Computed values

Formula	Symmetry	System	measured	Method	Remark	Result
BN	P$\bar{6}$m2	two-dimensional (2D) nanosheet, 3-layer	BN (cubic, F-43m): electron affinity -0.3 eV	hybrid DFT (HSE06)	-	CBM depth below vacuum 0.83 eV
Ni$_3$Al$_4$	C2/m	(001) face, 9.1 Å thick film	-	vdW-DF-cx	-	work function 4.27 eV
α-cristobalite SiO2	P41212	(001) surface, 5.3 Å film	SiO2 (amorphous): electron affinity 0.9 eV (298 K)	HSE06@PBE	-	CBM depth below vacuum 3.80 eV
Hf3Co2Ge3	Cmcm	-	-	DFT (PBE)	doubtful: it includes the strain energy of another functional's geometry	formation enthalpy -0.64 eV atom⁻¹
PbCd4Se5	Imm2	(100) surface, 6.6 Å film	-	DFT (PBE)	-	mean nearest-neighbour (NN) spacing 2.683 Å; slab thickness between the outermost nuclei 4.991 Å; separation of the closest pair of atoms 2.641 Å
ScGeSbTe$_4$	R3m	two-dimensional (2D) nanosheet, 1L	-	rSCAN	doubtful	valence band maximum below the vacuum level 5.04 eV
In$_4$Al$_2$P$_3$As$_3$	Cm	-	-	DFT (LDA)	doubtful: it includes the strain energy of another functional's geometry	formation enthalpy -0.30 eV atom⁻¹
Sc$_2$AlN$_3$	I4/mmm	(110) face, 6.6 Å thick film	-	DFT (PBE)	-	mean nearest-neighbour (NN) spacing 2.065 Å; slab thickness between the outermost nuclei 4.441 Å; separation of the closest pair of atoms 1.953 Å
NiCu$_4$	C2/m	(001) face, 16.3 Å thick film	-	DFT (PBE)	-	surface energy σ 1.51 J/m^2
Ta$_2$NbGe$_6$	C222	(001) face, 13.5 Å thick film	-	DFT (PBEsol)	-	electronic DOS in a window of about ±0.2 eV centered on the Fermi energy 0.647 states/eV per atom
BaSrRuSnO6	I-4	-	-	DFT (PBE)	-	net magnetization 0.20 μB per atom
Sr$_2$HfZrO$_6$	P2$_1$/c	(001) face, 5.9 Å thick film	-	DFT (PBEsol)	-	valence band maximum below the vacuum level 5.04 eV
Nd2CuO4	I4/mmm	-	-	HSEsol	-	calculated E$_{gap}$ 0.00 eV
Mn$_3$Sn	P6$_3$/mmc	(0001) face, 8.5 Å thick film	-	DFT (PBE)	-	net magnetization 1.62 μB per atom
CoNi$_2$Si$_6$	C2/m	neutral vacancy on the Co sublattice, 36-atom host supercell	-	DFT (r2SCAN)	-	electronic DOS in a window of about ±0.4 eV centered on the Fermi energy 0.228 states/eV per atom
ordered Ge$_{0.75}$Si$_{0.25}$O$_2$	C2	In dopant on a Ge site (site 2 of 2), site fraction 1/6	-	PET-OMat-S (machine-learned potential)	-	substitution energy 3.13 eV
rutile MoO2	P42/mnm	(001) surface, 6.7 Å film	-	r²SCAN+rVV10	doubtful: it includes the strain energy of another functional's geometry	surface energy σ 1.81 J/m^2
delafossite CuInO$_2$	-	neutral interstitial In, 28-atom simulation cell, with respect to the elemental phases	-	MACE-MPA-0 (machine-learned potential)	-	ΔE$_f$ 2.05 eV
PtNiAl$_2$	P2$_1$	(100) face, 14.2 Å thick film	-	DFT (PBEsol)	-	electronic DOS in a window of about ±0.2 eV centered on the Fermi energy 0.293 states/eV per atom
W$_3$Ag$_2$	Fmmm	(010) face, 4.4 Å thick film	-	AM05	doubtful: it includes the strain energy of another functional's geometry	surface energy σ 2.31 J/m^2
Cs2AgInBr3Cl3	Fmm2	-	-	PET-OMat-S+D3(BJ) (machine-learned potential)	-	formation enthalpy -1.54 eV atom⁻¹
Ir$_3$Rh	I4/mmm	(100) face, 3.8 Å thick film	-	PET-MAD-S 1.6 (machine-learned potential)	-	surface energy σ 2.89 J/m^2
marcasite-type RuAs$_2$	-	(100) face, 13.6 Å thick film	-	DFT (PBEsol)	-	work function 4.82 eV
CuNiAl	I4mm	-	-	PET-OMat-S (machine-learned potential)	-	formation enthalpy -0.35 eV atom⁻¹
YSc4InN6	C2/m	Hf substituting for Sc (site 2 of 2), 1 in 12	-	PET-OMat-S (machine-learned potential)	-	substitution energy -0.33 eV
GeSe$_2$	Fdd2	Sb dopant on a Ge site (site 1 of 2), site fraction 1/12	-	DFT (PBEsol)	-	a-axis lattice constant 12.37 Å; cell parameter along the b axis 23.78 Å; c 7.099 Å; average distance from the dopant site to its 4 nearest neighbors 2.709 Å; ΔV$_{atom}$/V$_{atom}$ 0.570 %
La$_2$CoIn$_8$	P4/mmm	-	-	DFT (LDA)	-	electronic DOS in a window of about ±0.4 eV centered on the Fermi energy 0.461 states/eV per atom
NiCo2Si6	P-3m1	neutral Co vacancy, 36-atom cell	-	DFT (PBEsol)	-	average outward movement of the atoms coordinating the defect site -0.057 Å; maximum host-atom displacement 0.167 Å
BaMg$_2$N$_2$	P2/m	(110) face, 8.0 Å thick film	-	DFT (PBE)	doubtful: the cells may differ in a second way, such as a distortion that only some of them made, so their differences needn't come from the stated change	work function 2.69 eV
KCl	-	-	formation enthalpy -104.4 kcal/mol (NaCl type, 298 K)	DFT (PBEsol)	-	formation enthalpy -2.00 eV atom⁻¹
ordered Sn$_{0.5}$Ge$_{0.5}$	R$\bar{3}$m	Mn dopant on a Sn site, site fraction 1/14	-	DFT (PBEsol)	-	substitution energy 1.11 eV
ordered LaBr$_{0.5}$Cl$_{2.5}$	Pm	-	-	DFT (PBEsol)	doubtful	hole eff. mass (directional harmonic avg.) 1.081 m_e